When AgSbS (space group #62) is calculated with SevenNet-l3i5 (machine-learned potential), the volume is 27.1 Å³/atom.
We ran PBEsol+DMFT on Mn14RuCo (space group #123) and found that its largest lasting moment of a d shell in the paramagnet is 0.796 μB, its largest instantaneous moment of a d shell is 2.192 μB and its mass enhancement of the quasiparticles is 1.768.
When Li5BiO5 (space group C2/m) is calculated with DFT-PBEsol, the calculated band gap is 1.59 eV.
We ran GLLB-SC on MgBeZn4S6 (space group Cm) (+2% uniaxial strain along [100]) and found that its calculated smallest direct gap is 4.292 eV.
When UNiGa5 (space group #123) is calculated with DFT-PBEsol (remark: not the ground state), the density of states within about 0.2 eV of the Fermi level is 0.969 states/eV per atom and the spin polarisation near the Fermi level is 45.27 %.
We ran rev-vdW-DF2 on manganic chloride (MnCl3) (space group #148) and found that its largest spin moment on one atom is 3.671 μB.
When niobium diboride (NbB2) (space group #191) (same cell size and shape as CrB2) is calculated with DFT (LDA), the density of states within about 0.2 eV of the Fermi level is 0.212 states/eV per atom and the mean Fermi velocity is 11.17 10⁵ m/s.
We ran PET-OMat-S (machine-learned potential) on Li4AuCu3 (space group Pmm2) and found that its volume is 14.2 Å³/atom.
When Sr2Ag2MnO2Se2 (space group #139) is calculated with DFT-HSE06, the density of states within about 0.2 eV of the Fermi level is 0.058 states/eV per atom, the spin polarisation near the Fermi level is 13.12 % and the largest spin moment on one atom is 4.222 μB.
We ran DFT-r2SCAN on cesium trichlorocobaltate(II) (CsCoCl3) (space group #194) (+0.75% (0001) biaxial strain) and found that its net moment is 0.60 μB/atom.
We ran r²SCAN+D3(BJ) on indium(II) selenide (InSe) (space group #12) (-1% (100) biaxial strain) (remark: doubtful: it relaxed to a cell whose proportions differ from the given one's by over 8%) and found that its mean electron mass is 0.25 m_e. As measured, unstrained InSe (phase not stated) has an electron mass of 0.143 m_e.
We ran DFT-PBEsol on stannite Cu2HgSnSe4 (space group I-42m) and found that its reflectance at 589 nm is 31.32 %, its refractive index at 589 nm is 2.917, its extinction coefficient at 589 nm is 1.283, its refractive index at 193 nm is 1.848 and its extinction coefficient at 193 nm is 1.958.
We ran DFT-PBEsol on ZrTlAl2 (space group P4/mmm) and found that its volume is 19.0 Å³/atom.
We ran HSE12s on Rh7Zn (space group Fm-3m) and found that its bulk modulus is 269 GPa.
When Zn4Te2SSe (space group #8) is calculated with PET-MAD-S 1.6 (machine-learned potential) (remark: without LO-TO splitting), the top optical phonon is 267 cm-1.
We ran DFT-PBEsol on Fe4Sb5O13 (space group #2) (remark: not the ground state; without LO-TO splitting) and found that its top optical phonon is 691 cm-1.
When HgTl2PbBr4 (space group #12) (-0.5% (100) biaxial strain) is calculated with MVS, the hole mass (harmonic mean over directions) is 0.468 m_e.
We ran DFT-HSE06 on Fe5Ge2Si (space group #69) (remark: not the ground state; doubtful: it includes the strain energy of another functional's geometry) and found that its energy of formation is 0.43 eV/atom.
We ran r²SCANh on Ga4PAsSb2 (space group #121) and found that its calculated smallest direct gap is 1.068 eV.
When Sn2HgSeTe2 (space group #44) is calculated with vdW-DF-cx, the volume is 29.0 Å³/atom.
We ran SevenNet-0+D3(BJ) (machine-learned potential) on MgCdPb2O4 (space group #25) (remark: doubtful: it relaxed to a cell whose proportions differ from the given one's by over 8%) and found that its bulk modulus is 31 GPa.
We ran HSE03 on HfMoS2Te2 (space group P3m1) and found that its calculated band gap is 0.00 eV.
When Ag2TcF6 (space group #164) is calculated with PET-MAD-S 1.6 (machine-learned potential), the elastic constant C44 is 1.57 GPa and the Poisson's ratio (Hill average) is 0.454.
When Li2ZnGeS4 (space group Ama2) is calculated with DFT-r2SCAN (remark: doubtful: it includes the strain energy of another functional's geometry), the energy of formation is -1.04 eV/atom.
We ran DFT-HSE06 on Ru2FeAl (space group #225) (UUDD spin arrangement) (remark: doubtful) and found that its energy relative to the parallel start is 73.44 meV per Fe atom.
We ran DFT-HSE06 on iron sesquioxide (Fe2O3) (space group #206) and found that its net moment is 2.00 μB/atom. Measurements on Fe2O3 (γ, defect spinel, Fd-3m) find a saturation moment per atom of 0.472 μB (4.2 K).
We ran Stillinger-Weber (force field) on Zn3Se2Te (space group I-4m2) (+1% uniaxial strain along [100]) and found that its energy relative to the unstrained cell is 0.764 meV/atom and its uniaxial stress, positive in tension is 0.944 GPa.
We ran DFT-HSE06 on ScTaFeGe2 (space group C2/m) and found that its density of states within about 0.2 eV of the Fermi level is 0.181 states/eV per atom.
We ran DFT-r2SCAN on GdMnSi (space group P4/nmm) (-1% biaxial strain in the (100) plane) and found that its net moment is 3.22 μB/atom. Experiment gives unstrained GdMnSi (PbFCl type, P4/nmm) a saturation moment per atom of 1.7 μB (77 K, magnetisation).
We ran AM05 on BaMoV2O8 (space group #164) and found that its net moment is 0.14 μB/atom.
When Pd6Co (space group C2/m) is calculated with MACE-MPA-0 (machine-learned potential) (remark: without LO-TO splitting), the top optical phonon is 196 cm-1.
We ran PET-OMat-S (machine-learned potential) on Mn5Co3B8 (space group #8) and found that its energy of formation is -0.43 eV/atom.